Task: estimate the DFT (r2SCAN) result for a cobalt atom occupying an indium lattice site in wurtzite InN (on 1 of 18 sublattice sites).
Answer: net spin magnetic moment per cell 4.075 μ_B and largest on-site spin moment 2.813 μ_B

Q: What does DFT (r2SCAN) give for a lithium atom occupying a gallium lattice site (site 2 of 2) in Sr-Pd-Ga compound SrPd₂Ga (C2/m, No. 12) (on 1 of 9 sublattice sites)?
A: The a is 9.888 angstrom, the b-axis lattice constant is 5.710 angstrom, the lattice constant c is 8.850 angstrom, the average nearest-neighbor distance at the 6-coordinate dopant site is 2.612 angstrom and the relative change in volume per atom is -0.333 %.

Q: What does r²SCAN+D3(BJ) give for Br substituting for Te (site 1 of 2) in Hf4SnSe8Te2 (P3m1) (1 in 6)?
A: The average DOS within approximately ±0.4 eV of the Fermi level is 0.176 states/eV per atom.

Q: What does DFT (r2SCAN) give for LaPd3S4 (Pm-3n)?
A: The theoretical occupied-unoccupied gap is 0.000 eV.

Task: estimate the PET-OMAD-S (machine-learned potential) result for MgIn2Y3Zn3 (Amm2).
Answer: bulk elastic modulus 63 GPa

Task: estimate the r²SCAN+rVV10 result for CaSb₂F₁₂ (P1̄, No. 2).
Answer: average volume per atom 14 Å³ per atom

Task: estimate the DFT (r2SCAN) result for the (110) surface plane of B2 CdLu (film 12.8 angstroms in thickness).
Answer: mean NN distance 3.145 angstrom, height difference between the highest and lowest nuclei in the film 10.31 angstrom and closest atom–atom distance 3.140 angstrom

Q: What does DFT (r2SCAN) give for a rhodium atom occupying a zinc lattice site in wurtzite-derived ZnSiN₂ (on 1 of 8 sublattice sites)?
A: The theoretical largest energy gap near the Fermi level is 1.113 eV and the theoretical occupied-unoccupied gap is 1.113 eV.

Q: What does DFT (PBEsol) give for a bismuth atom occupying a selenium lattice site (site 2 of 3) in a sheet of NiTa₂Se₆ (nickel tantalum selenide) (on 1 of 18 sublattice sites)?
A: The average DOS within approximately ±0.4 eV of the Fermi level is 0.309 states/eV per atom.

Q: What does vdW-DF2 give for the (100) surface of HfNiSi3 (Cmmm) (3.9 Å film)?
A: The E_vac − E_F is 4.9 eV.

Q: What does WC give for the (110) surface plane of Mo-Rh-Zn compound Mo₄Rh₅Zn (P4/mmm, No. 123) (film 7.7 angstroms in thickness)?
A: The E_vac − E_F is 4.3 eV.

Task: estimate the hybrid DFT (HSE06) result for a lead atom occupying a silver lattice site (12-fold site) in Y-Ag-Al compound YAg₈Al₄ (C2/m, No. 12) (on 1 of 16 sublattice sites).
Answer: substitution energy E_sub 1.0 eV